Simulation summary

Within r2SCAN, BaLu2PdO5 (space group P4/mbm) is found to have a mean electron effective mass of 1.90 electron masses. Within PBEsol, Mg3TeSe2 (space group Immm) (biaxially strained by +2% in the (010) plane, cell otherwise fixed) is found to have a mean electron effective mass of 0.25 electron masses. Within r2SCAN, C4H10Cl2N10Zn (space group C2/c) (at 12 GPa) (remark: doubtful) is found to have a mean electron effective mass of 4.06 electron masses. Within HSE06+D3, C5FeO5 (space group C2/c) (remark: doubtful: the differences between the cells may be largely numerical noise or rounding) is found to have a mean electron effective mass of 3.19 electron masses.